crystal  case  theory  remark  effective coordination number (ECN) of barium  maximum atomic displacement of Ba relative to its ideal position [angstrom]  mean distance between titanium and its coordinating neighbours [angstrom]  shortest Ti bond length [angstrom]  effective coordination number (ECN) of titanium  maximum atomic displacement of Ti relative to its ideal position [angstrom]
8-formula-unit BaTiO₃ perovskite supercell with 2 Ca substituted for Ba and 2 Hf for Ti  one SQS supercell relaxed to zero stress, Cm symmetry  r2SCAN+rVV10  not checked against measurements  11.8  0.13  1.928  1.812  4.9  0.24